Within rev-vdW-DF2, the reaction BOC(CF3)(CHC(CF3)(O))* → hfac* + B* on Rh(100) (hfac: hexafluoroacetylacetonate) is found to have a B-O distance in the transition state (breaking bond) of 2.00 Å, a magnitude of the transition state's imaginary frequency (rigid slab) of 308 cm-1, a net Bader charge on the adsorbate in the transition state of -0.68 e and a zero-point correction to the forward barrier of -0.04 eV.